DFT results

PET-MAD-S 1.6+D3(BJ) (machine-learned potential) predicts that SnAgFrCl5F [P1] (remark: doubtful: it relaxed to a cell whose proportions differ from the given one's by over 8%) has a K_0 of 17 GPa.
PET-OMat-S (machine-learned potential) predicts that Ga7Zr3 [C2/m] has a K_0 of 93 GPa.
PBEsol predicts that SnGe2SiSe7S [P1] has a K_0 of 18 GPa.
MACE-MPA-0 (machine-learned potential) predicts that Zn4Si3GeO12 [P-1] has a K_0 of 220 GPa.
EAM (force field) predicts that Mo3TaTi2 [P4mm] has a K_0 of 189 GPa.
PBEsol predicts that CoTi3Zr3S2 [P-62m] has a K_0 of 155 GPa.
r2SCAN gives SnGe3SSe3 [Pm] (remark: doubtful: the cell is unstable against strain in DFT) a K_0 of 34 GPa.
MACE-MPA-0 (machine-learned potential) gives RhCoNb6 [Pm-3] a K_0 of 198 GPa.
PBEsol gives SnPd2Y [P63/mmc] a K_0 of 120 GPa.
MACE-MPA-0 (machine-learned potential) gives Cu6Pd5Fe [Immm] a K_0 of 142 GPa.
PET-MAD-S 1.6 (machine-learned potential) predicts that NbScB3 [Cmcm] has a K_0 of 195 GPa.
PET-MAD-S 1.6 (machine-learned potential) predicts that InCuPd4 [C2/m] has a K_0 of 141 GPa.
Stillinger-Weber (force field) predicts that Cd3HgSSe3 [Amm2] has a K_0 of 56 GPa.
PBEsol gives In4PdLa [Cmcm] a K_0 of 74 GPa.
MACE-MPA-0 (machine-learned potential) gives Al4AgCuCo2 [C222] a K_0 of 147 GPa.
SevenNet-l3i5 (machine-learned potential) gives AgTlO2 [R-3m] a K_0 of 93 GPa.
HSE06 gives ZnMgCa2N [P4/mmm] a K_0 of 55 GPa.
PBEsol gives scheelite-type strontium chromate a K_0 of 76 GPa.
SevenNet-l3i5 (machine-learned potential) predicts that TaTi3C2N2 [R-3m] has a K_0 of 311 GPa.
MACE-MPA-0 (machine-learned potential) gives Al3GaN4 [I-42m] a K_0 of 191 GPa.
PBEsol gives CoRuZrHf [F-43m] a K_0 of 180 GPa.
PBEsol predicts that ThSrCl6 [R-3] has a K_0 of 9 GPa.
r2SCAN gives GaAl3In2P4As2 [C2] a K_0 of 77 GPa.
PBEsol gives Sc4HfRu [P4/mmm] a K_0 of 77 GPa.